DFT results

[r²SCAN on r²SCAN+rVV10 geometries] (101)-oriented α-cristobalite SiO2 with a single-silanol surface concentration of 4.9 × 10¹⁴ cm⁻², reacted Ga(NEt2)3 (turned into C12H31GaN3 (with H from the slab, on O)), coverage = 0.61/nm2 (remark: other products may be lower): ΔE_vac relative to the adsorbate-free surface = -0.91 eV